Simulation summary

Task: estimate the r2SCAN meta-GGA result for interstitial Cl in Mo3Al in Pm-3n (under 1 bar each of HCl and H2, if no compound forms) (remark: not checked against measurements).
Answer: log10 of the chlorine solubility (atoms per host atom) at 100 °C -105.3, log10 of the chlorine solubility (atoms per host atom) at 400 °C -60.8 and log10 of the chlorine solubility (atoms per host atom) at 800 °C -40.0

Task: estimate the PBEsol on rescaled r2SCAN geometries result for Cl_i in Al3Sc in No. 221 (p(HCl) = p(H2) = 1 bar, assuming no compound formation) (remark: not checked against measurements).
Answer: log10 of the chlorine solubility (atoms per host atom) at 100 °C -59.2, log10 of the chlorine solubility (atoms per host atom) at 400 °C -34.5 and log10 of the chlorine solubility (atoms per host atom) at 800 °C -23.0

Task: estimate the PBEsol on rescaled r2SCAN geometries result for Cl_i in Pt in No. 225 (1 bar Cl2 atmosphere, in the absence of compound formation) (remark: not checked against measurements; run without spin, though r2SCAN would give the crystal moments; the small cell strains the interstitial, raising its energy).
Answer: log10 of the chlorine solubility (atoms per host atom) at 100 °C -78.7, log10 of the chlorine solubility (atoms per host atom) at 400 °C -45.8 and log10 of the chlorine solubility (atoms per host atom) at 800 °C -30.4

Task: estimate the r2SCAN meta-GGA result for Cl at a vacancy trap site in Mo in No. 229 (equilibrium vacancies, 1 bar Cl2, compound formation excluded) (remark: not checked against measurements).
Answer: log10 of the chlorine solubility (atoms per host atom) at 100 °C -46.8, log10 of the chlorine solubility (atoms per host atom) at 400 °C -27.5 and log10 of the chlorine solubility (atoms per host atom) at 800 °C -18.5

Task: estimate the RPBE on rescaled r2SCAN geometries result for Cl at a vacancy trap site in Pd in No. 225 (equilibrium vacancies, 1 bar HCl + 1 bar H2, compound formation excluded) (remark: not checked against measurements; run without spin, though r2SCAN would give the crystal moments).
Answer: log10 of the chlorine solubility (atoms per host atom) at 100 °C -36.8, log10 of the chlorine solubility (atoms per host atom) at 400 °C -21.8 and log10 of the chlorine solubility (atoms per host atom) at 800 °C -14.8

Q: What does RPBE on rescaled r2SCAN geometries give for Cl at a vacancy trap site in Ir in No. 225 (equilibrium vacancies, 1 bar Cl2, compound formation excluded) (remark: not checked against measurements)?
A: The log10 of the chlorine solubility (atoms per host atom) at 100 °C is -64.5, the log10 of the chlorine solubility (atoms per host atom) at 400 °C is -37.3 and the log10 of the chlorine solubility (atoms per host atom) at 800 °C is -24.6.

Task: estimate the RPBE on rescaled r2SCAN geometries result for Cl_i in NiSi in No. 62 (Cl kicks out one Si and occupies its site, Cl2 partial pressure of 1 bar, neglecting compound formation) (remark: not checked against measurements; the small cell strains the interstitial, raising its energy).
Answer: log10 of the chlorine solubility (atoms per host atom) at 100 °C -66.8, log10 of the chlorine solubility (atoms per host atom) at 400 °C -39.0 and log10 of the chlorine solubility (atoms per host atom) at 800 °C -26.1

Task: estimate the RPBE on rescaled r2SCAN geometries result for interstitial Cl in ScAl in Pm-3m (under 1 bar each of HCl and H2, if no compound forms) (remark: not checked against measurements).
Answer: log10 of the chlorine solubility (atoms per host atom) at 100 °C -34.6, log10 of the chlorine solubility (atoms per host atom) at 400 °C -21.4 and log10 of the chlorine solubility (atoms per host atom) at 800 °C -15.2

Q: What does RPBE on rescaled r2SCAN geometries give for Cl_i in AlOs in No. 221 (1 bar Cl2 atmosphere, in the absence of compound formation) (remark: not checked against measurements)?
A: The log10 of the chlorine solubility (atoms per host atom) at 100 °C is -88.8, the log10 of the chlorine solubility (atoms per host atom) at 400 °C is -51.4 and the log10 of the chlorine solubility (atoms per host atom) at 800 °C is -34.0.

Task: estimate the r2SCAN meta-GGA result for Cl trapped at a vacancy in W in Im-3m (vacancies in equilibrium, under 1 bar of Cl2, if no compound forms) (remark: not checked against measurements).
Answer: log10 of the chlorine solubility (atoms per host atom) at 100 °C -64.9, log10 of the chlorine solubility (atoms per host atom) at 400 °C -37.5 and log10 of the chlorine solubility (atoms per host atom) at 800 °C -24.8

Q: What does RPBE on rescaled r2SCAN geometries give for Cl_i in Al2Pt in No. 225 (1 bar Cl2 atmosphere, in the absence of compound formation) (remark: not checked against measurements; a lower, broken-up form of the interstitial isn't counted)?
A: The log10 of the chlorine solubility (atoms per host atom) at 100 °C is -37.3, the log10 of the chlorine solubility (atoms per host atom) at 400 °C is -21.8 and the log10 of the chlorine solubility (atoms per host atom) at 800 °C is -14.6.

Q: What does RPBE on rescaled r2SCAN geometries give for Cl at a vacancy trap site in Rh in No. 225 (equilibrium vacancies, 1 bar Cl2, compound formation excluded) (remark: not checked against measurements)?
A: The log10 of the chlorine solubility (atoms per host atom) at 100 °C is -44.4, the log10 of the chlorine solubility (atoms per host atom) at 400 °C is -25.9 and the log10 of the chlorine solubility (atoms per host atom) at 800 °C is -17.3.

Task: estimate the r2SCAN meta-GGA result for Cl_i in NTa in No. 189 (Cl pushes one N aside and takes its lattice position, HCl/H2 atmosphere at 1 bar of each gas, barring compound formation) (remark: not checked against measurements; the small cell strains the interstitial, raising its energy).
Answer: log10 of the chlorine solubility (atoms per host atom) at 100 °C -108.5, log10 of the chlorine solubility (atoms per host atom) at 400 °C -62.5 and log10 of the chlorine solubility (atoms per host atom) at 800 °C -41.1

Q: What does PBEsol on rescaled r2SCAN geometries give for Cl_i in AlCo in No. 221 (1 bar Cl2 atmosphere, in the absence of compound formation) (remark: not checked against measurements; run without spin, though r2SCAN would give the crystal moments; the small cell strains the interstitial, raising its energy)?
A: The log10 of the chlorine solubility (atoms per host atom) at 100 °C is -95.6, the log10 of the chlorine solubility (atoms per host atom) at 400 °C is -54.9 and the log10 of the chlorine solubility (atoms per host atom) at 800 °C is -36.0.

Task: estimate the r2SCAN on rescaled RPBE geometries result for Cl_i in Ni in No. 225 (ferromagnetic, p(Cl2) = 1 bar, assuming no compound formation) (remark: not checked against measurements; this functional tends to overestimate metals' moments).
Answer: log10 of the chlorine solubility (atoms per host atom) at 100 °C -73.8, log10 of the chlorine solubility (atoms per host atom) at 400 °C -43.1 and log10 of the chlorine solubility (atoms per host atom) at 800 °C -28.8